Computed values

At the ωB97X-D3(BJ) level, the transition state of the gas-phase oxygen transfer Ir(acac) + N2O → IrO(acac) + N2 (triplet path; acac: acetylacetonate) shows a magnitude of the imaginary frequency of 45 cm-1, a Ir-N distance (additional bond between the two reactants) of 1.97 Å, a Ir-N Mayer bond order (additional bond between the two reactants) of 0.84, a total Hirshfeld charge on the first reactant's atoms of 0.34 e and a net spin population on the first reactant's atoms of 0.99.
According to ωB97X-D3(BJ), the transition state of the gas-phase oxygen transfer MoO2Br2 + CO → MoOBr2 + CO2 (singlet PES) has a magnitude of the imaginary frequency of 578 cm-1, a Mo-C distance (additional bond between the two reactants) of 2.06 Å, a Mo-C Mayer bond order (additional bond between the two reactants) of 0.68 and a total Hirshfeld charge on the first reactant's atoms of -0.02 e.
At the ωB97X-D3(BJ) level, TS(ZnCl2 + SiHCl3 → Zn(SiCl3)Cl + HCl, gas-phase silylation) (singlet PES) shows a magnitude of the imaginary frequency of 92 cm-1, a Zn-Cl distance (additional bond between the two reactants) of 2.22 Å, a Zn-Cl Mayer bond order (additional bond between the two reactants) of 0.74 and a total Hirshfeld charge on the first reactant's atoms of 0.15 e.
At the ωB97X-D3(BJ) level, the transition state of the gas-phase reaction CH3C(O)OH + Si(O)(OSiH3)3 → CH2C(O)OH + Si(OH)(OSiH3)3 (doublet path; second reactant: a molecular model of a non-bridging oxygen, which is an Si-O radical; surface modeled: silica) shows a magnitude of the imaginary frequency of 1030 cm-1, a total Hirshfeld charge on the first reactant's atoms of 0.20 e and a net spin population on the first reactant's atoms of 0.35.
According to ωB97X-D3(BJ), the activated complex in the gas-phase reaction between HCl and cyclic NHSiH2NHSiH2 yielding NH2SiH2NHSiH2Cl (singlet path; second reactant: a molecular model of a silazane ring of two Si; surface modeled: silicon nitride) has a magnitude of the imaginary frequency of 69 cm-1, a Cl-Si distance (additional bond between the two reactants) of 3.08 Å, a Cl-Si Mayer bond order (additional bond between the two reactants) of 0.18 and a total Hirshfeld charge on the first reactant's atoms of -0.37 e.
According to ωB97X-D3(BJ), the transition state for gas-phase addition of HCl to MoO2Cl2 to form MoO(OH)Cl3 (singlet PES) has a magnitude of the imaginary frequency of 918 cm-1 and a total Hirshfeld charge on the first reactant's atoms of 0.17 e.
At the ωB97X-D3(BJ) level, the transition state of the gas-phase abstraction Rh(C2H4)2(acac) + OH → Rh(CH3C(O)CHC(CH2)O)(C2H4)2 + H2O (doublet path; acac: acetylacetonate) shows a magnitude of the imaginary frequency of 972 cm-1, a C-O distance (additional bond between the two reactants) of 2.53 Å, a C-O Mayer bond order (additional bond between the two reactants) of 0.12, a total Hirshfeld charge on the first reactant's atoms of 0.08 e and a net spin population on the first reactant's atoms of 0.35.
According to ωB97X-D3(BJ), the transition state of the gas-phase ligand exchange IrF6 + SiH3N(CH3)2 → Ir(N(CH3)2)F5 + SiH3F (doublet path) has a magnitude of the imaginary frequency of 156 cm-1, a total Hirshfeld charge on the first reactant's atoms of -0.29 e and a net spin population on the first reactant's atoms of 1.08.
At the ωB97X-D3(BJ) level, the transition state of the gas-phase protolysis TiI4 + HCl → TiClI3 + HI (singlet path) shows a magnitude of the imaginary frequency of 627 cm-1 and a total Hirshfeld charge on the first reactant's atoms of 0.01 e.
According to ωB97X-D3(BJ), the transition state of the gas-phase protolysis Pt(MeCp)(CH3)3 + N2H4 → Pt(NH2NH)(MeCp)(CH3)2 + CH4 (singlet PES) has a magnitude of the imaginary frequency of 1559 cm-1 and a total Hirshfeld charge on the first reactant's atoms of -0.06 e.
According to ωB97X-D3(BJ), the transition state of the gas-phase oxidative addition Ru(dmbd)(CO)2 + Si2H6 → Ru(SiH3)2(dmbd)(CO)2 (singlet path; dmbd: 2,3-dimethylbutadiene) has a magnitude of the imaginary frequency of 344 cm-1 and a total Hirshfeld charge on the first reactant's atoms of 0.07 e.
According to ωB97X-D3(BJ), the transition state for gas-phase addition of HCl to RuOF4 to form Ru(OH)ClF4 (reaction in the triplet state) (remark: spin-contaminated) has a magnitude of the imaginary frequency of 962 cm-1, a total Hirshfeld charge on the first reactant's atoms of -0.10 e and a net spin population on the first reactant's atoms of 1.99.